{"compound": "reaction Ru(EtCp)(dmpd)* → Ru(CH3C(CH)CHC(CH2)CH3)(EtCp)* + H* on Ru(0001) precovered with 0.6 (EtCp) per nm²", "system": "1.59 nm² cell, dmpd: 2,4-dimethylpentadienyl", "method": "harmonic transition-state theory on RPBE//rev-vdW-DF2", "remark": "may be too fast, as any rise to the separated fragments isn't counted; the reactant is unbound in this method, so this means little", "log10 of the forward rate constant in s⁻¹ (200 °C)": 0.8, "log10 of the forward rate constant in s⁻¹ (300 °C)": 2.9, "log10 of the forward rate constant in s⁻¹ (400 °C)": 4.4}